Task: estimate the r2SCAN+U result for Bi2CoMnO6 (R3).
Answer: formation energy -1.50 eV/atom

Q: What does r2SCAN+rVV10 give for MgNb2RuSe6 (P2/m) (remark: the magnetic order is undecided)?
A: The magnetic moment is 0.01 μB/atom.

Q: What does r²SCAN give for FeSi3 (P4/nmm)?
A: The density is 4.25 g/cm³, the energy above competing phases is 168 meV/atom, the cohesive energy is 4.71 eV/atom and the states at Fermi level is 0.48 per eV per atom.

Q: What does r²SCAN give for the (001) surface plane of Li3Fe2IrAs3 (Pmmn)?
A: The work function is 3.10 eV.

Task: estimate the r2SCAN+rVV10 result for MgPdBi2 (P3m1).
Answer: density 8.94 g/cm³, energy above competing phases 10 meV/atom, cohesive energy 3.19 eV/atom and states at Fermi level 0.34 per eV per atom

Q: What does r²SCAN give for Cr8B (P-4m2)?
A: The volume is 11.9 Å³/atom.

Task: estimate the r2SCAN+rVV10 result for FeTe4 (Cmcm).
Answer: density 7.10 g/cm³, energy above competing phases 185 meV/atom, cohesive energy 2.86 eV/atom and states at Fermi level 0.57 per eV per atom

Task: estimate the r2SCAN+U result for LiMnVF7 (Cc).
Answer: density 2.90 g/cm³ and energy above competing phases 23 meV/atom